Simulation summary

Within RS-DDH, ZnTeO₄ (P2/c) (external pressure of 4 GPa) is found to have a calculated minimum direct band gap of 3.881 eV.

Zn₃BeTe₄ (P4̄3m) (biaxial ε∥ = +1.5%, (111) plane) was studied in PBEsol+D3(BJ), where its mean atomic volume equals 26 Å³/atom.

Pt₂FeMg (P4/mmm) (under biaxial strain of +1% in the (001) plane, other dimensions fixed) was studied in rVV10, where its lowest optical phonon frequency at Γ (imaginary shown as negative) equals 73.83 cm⁻¹.

Within WC, La₂CuN₂ (I4/mmm) (remark: doubtful: it includes the strain energy of another functional's geometry) is found to have a formation enthalpy of -1.2 eV per atom.

Within PBEsol, AuNi₅ (P4/mmm) is found to have a formation enthalpy of 0.1 eV per atom.

Within AM05, alpha-SrSiO3 (C2/c) (+3.6% biaxial strain in the (001) plane, other dimensions held) is found to have a calculated Eg of 4.5 eV.

Ge₃Se₂Te (P2₁/m) was studied in BEEF-vdW, where its calculated minimum direct band gap equals 0.577 eV.

TiCo3B (Pm-3m) (on the lattice of ZrCo3B) was studied in BEEF-vdW, where its lowest optical phonon frequency at Γ (imaginary shown as negative) equals 112.5 cm⁻¹.

Within HSE06, SnSe2O6 (P21/c) is found to have a smallest first-neighbour distance of oxygen of 1.686 Å and a first-shell O bond distance (max.) of 1.703 Å.

Ru₄AlTa (F4̄3m) was studied in r²SCAN, where its mean atomic volume equals 15 Å³/atom.

Within HSE06, TiNbGaAl (Pmmm) is found to have a formation enthalpy of -0.5 eV per atom.

Within HSE06+BSE, MgSrS₂O₈ (R3̄) is found to have an Eb (lowest direct exciton) of 1.148 eV, a lowest dipole-allowed exciton energy of 7.119 eV and a BSE refractive index at 589 nm of 1.709.